Calculated properties

| Formula | Case | Method | Remark | Transition level above valence band of amorphous Si3N4 (0/-1) [eV] |
|---|---|---|---|---|
| N vacancy near the interface of SiO₂ on Si₃N₄ | within non-crystalline Si₃N₄, 0.7 Å from interface no. 1 | HISS | one site in one model; a metastable level in HSE06; the same calculation in HSE06 missed its lab check | 3.38 |